DFT-r2SCAN gives MgHfWO6 (P42nm) an electron effective mass in the ab plane of 3.8 m0 and an electron mass parallel to the c-axis of 1.2 m0. DFT-r2SCAN predicts that tin(IV) sulfite (P21/c) has an energy separation between the two highest valence bands of 0.20 eV. r2SCAN+rVV10 gives K5AsS4Cl2 (Amm2) a b-axis hole mass mh,b of 1.4 m0 and a hole effective mass along the c axis of 2.1 m0. DFT-r2SCAN predicts that MgSi (Cmcm) has an average volume per atom of 19 Å3/atom. DFT-r2SCAN gives ZrTa2W (P4/mmm) a reflectivity (450 nm) of 52 %, a reflectivity (550 nm) of 55 %, a reflectivity (633 nm) of 57 % and a reflectivity (650 nm) of 57 %. DFT-r2SCAN predicts that Gd2ReO5 (P4/n) has a net magnetization of 0.0 Bohr magnetons per atom. r2SCAN+rVV10 gives C9H11NO3S (P-1) a calculated electronic band gap of 2.1 eV. DFT-r2SCAN predicts that ScRh4Ge2 (Pnma) has a product of resistivity and electron mean free path along the least favourable axis of 49.2 ×10⁻¹⁶ Ω m².